DFT results

Within DFT-PBEsol, rhombohedral scandium gallium oxide (Sc3GaO6) (space group #146) is found to have a unit cell dimension a of 5.269 angstrom, a cell parameter along the c axis of 14.71 angstrom, a theoretical density of 4.235 g/cm^3, an average nearest-neighbor distance of 1.992 angstrom, a shortest center-to-vertex distance in the O coordination polyhedron of 1.920 angstrom and a longest O bond length in the first coordination shell of 2.243 angstrom.

Within PET-OMat-S+D3(BJ) (machine-learned potential), trigonal barium beryllium telluride (BaBeTe2) (space group #156) is found to have an elastic constant C11 of 33.60 GPa, an elastic constant C12 of 17.62 GPa, an elastic constant C13 of 20.95 GPa, an elastic constant C33 of 92.22 GPa and an elastic constant C44 of -122.7 GPa.

Within DFT (LDA), orthorhombic Pb2ScTaO6 (lead scandium tantalate) (space group #25) (on the lattice of Ba2ScTaO6) is found to have a calculated band gap of 2.4 eV.

Within DFT-PBEsol, rhombohedral Ga2TeS (space group #166) is found to have a theoretical density of 5.965 g/cm^3, an average nearest-neighbor distance of 2.706 angstrom, a unit cell dimension a of 3.891 angstrom, a cell parameter along the c axis of 19.05 angstrom and a mean distance d_avg of the 6 nearest atoms from the Ga site of 2.754 angstrom.